DFT results

unsaturated bond on a Si atom bonded to three C atoms, close to the interface of SiO2 on the polar faces of 4H-SiC, model 3, 0.6 Å into the 4H-SiC from interface 1, the Si face, (0001), of 4H-SiC against SiO2, total charge +1, reaction: Si-H + H in a bond of the channel → bare Si + H2 / HSE06 + transition-state theory with a kT/h prefactor (remark: one path at one site in one model; this method missed its lab check) / log10 of the zero-point-corrected forward rate per second (at 125 °C): 0.3 / log10 of the zero-point-corrected forward rate per second (at 400 °C): 5.7 / log10 of the zero-point-corrected reverse rate per second (at 125 °C): -0.7 / log10 of the zero-point-corrected reverse rate per second (at 400 °C): 5.1
missing O atom near the interface of amorphous SiO2 with amorphous InGaZnO4, atomistic model 2, 6.4 Å into the amorphous InGaZnO4 from interface 2, total charge +2, reaction: H in the O vacancy + H on a nearby anion → the vacancy + H2 / HISS + transition-state theory with a kT/h prefactor (remark: one path at one site in one model; not checked against measurements) / log10 of the zero-point-corrected forward rate per second (at 125 °C): -2.9 / log10 of the zero-point-corrected forward rate per second (at 400 °C): 3.8 / log10 of the zero-point-corrected reverse rate per second (at 125 °C): 6.9 / log10 of the zero-point-corrected reverse rate per second (at 400 °C): 9.6